Simulation summary

Task: estimate the r²SCAN+rVV10 result for the reaction WF6 → WF5* + F* (dissociative adsorption) on GaN(10-10) clean surface (0.99 nm² cell) (remark: the saddle covers only a later part of the step).
Answer: d(W–N) at the TS (bond formed) 1.92 angstrom, d(F–Ga) at the TS (bond formed) 1.80 angstrom, TS bond length of the W–F bond that is cleaved 2.57 angstrom and lower bound on the TS imaginary frequency 84 1/cm